Simulation summary

Formula	Space group	Case	Theory	Result	expt.
Ca2RuO4 (calcium ruthenium oxide)	Pbca	-	HSE06 hybrid DFT	calculated band gap 2.02 eV	-
KPt5 intermetallic	P6/mmm	-	r2SCAN meta-GGA	mean atomic volume 18.6 Å^3/atom	-
CrAsO4	Cmcm	-	r2SCAN meta-GGA	net spin moment 0.00 Bohr magnetons per atom	-
NP-SnPtLa	-	-	HSE06 hybrid DFT	calculated band gap 0.00 eV	-
NaPd7 intermetallic	P63/mmc	-	BEEF-vdW	mean atomic volume 16.2 Å^3/atom	-
Y3BiO7	Cmcm	-	r2SCAN meta-GGA	ρ 6.42 g/cm3; energy relative to competing phases 11 meV per atom; E_coh per atom 6.12 eV atom⁻¹	-
ZnTe2O6	Pbcn	-	HSE06 hybrid DFT	mean atomic volume 14.0 Å^3/atom	-
LaYO3 (lanthanum yttrium oxide)	C2	(10-1) face	r2SCAN meta-GGA	surface formation energy 1.43 J/m^2	-
rock-salt TiN	Fm-3m	-	r2SCAN+rVV10	calculated band gap 0.00 eV	band gap 0 eV (rock-salt (B1), a metal, no gap)
Cs2Sc6Ge6N3	P-3	no spin	r2SCAN meta-GGA	E_f -0.83 eV atom⁻¹	-
KBa8Cu8P8 (potassium barium copper phosphide)	P2/m	-	r2SCAN+rVV10	ρ 5.11 g/cm3; energy relative to competing phases 30 meV per atom; E_coh per atom 4.04 eV atom⁻¹; density of states at the Fermi level 0.15 per eV per atom	-
Mo5Al13	C2/m	-	r2SCAN meta-GGA	E_f -0.35 eV atom⁻¹	-